| Formula | Case | Method | Remark | O 1s binding energy shift in the initial-state approximation, relative to the O mean in the pristine film [eV] | Defect-induced initial-state shift in the O 1s binding energy of the same atom [eV] |
|---|---|---|---|---|---|
| amorphous InGaZnO₄ | O atom (bonded to 2 In and 2 Zn; 3.53 Å from the defect) at an O vacancy (charge 0; the missing O was bonded to 2 In, 1 Ga and 1 Zn; nearest metals In at 2.0 Å, In at 2.1 Å, Ga at 2.4 Å, Zn at 2.4 Å and In at 3.2 Å) | DFT (r2SCAN) | not checked against measurements; a learned potential made the glass; with the core hole its sign may differ | 0.44 | -0.16 |